Computed values

Compound; Symmetry; Case; Method; Result
IrPd₃Si₄Zr₂; P4̄m2; with the lattice vectors of Zr₂IrNi₃Si₄; r²SCAN; "average distance from each atom to its closest neighbor 2.380 Å; mean radius of the first coordination shell around the palladium site 2.280 Å"
Pb3Cd2S5; I4/mmm; +1.5% biaxial strain in the (100) plane; GGA-PBEsol; "total energy per atom referenced to zero strain 3.663 meV per atom; average of the two in-plane principal stresses (tension taken as positive) 1.638 GPa"